{"formula": "Nb4ZnSi", "sg": "P4/mcc", "case": "(101) surface, 3.9 Å film", "xc": "HSE12", "computed electronic band gap [eV]": 0.00}
{"formula": "HfTiZr6Pd4", "sg": "I4mm", "xc": "HISS", "computed electronic band gap [eV]": 0.00}
{"formula": "rhombohedral EuOF", "case": "(0001) surface plane, 6.4 Å slab", "xc": "WC", "computed electronic band gap [eV]": 0.00}
{"formula": "Sr2Pb", "sg": "Pnma", "case": "(001) surface plane, 15.1 Å slab", "xc": "HISS+SOC", "remark": "doubtful: the gap is so narrow that the bands may be crossed or inverted", "computed electronic band gap [eV]": 0.06}